DFT results

r2SCAN+rVV10 run on GaMe3 adsorbed on bare amorphous InGaZnO4, coverage 0.86 per nm², intact (remark: one small patch, and a learned potential made the glass; at best metastable, as a reacted form is lower in r2SCAN+rVV10) finished: shortest adsorbate–surface C–Zn distance = 2.32 angstrom, shortest adsorbate–surface Ga–O distance = 2.00 angstrom, largest Δr(Ga–C) upon adsorption = 0.116 angstrom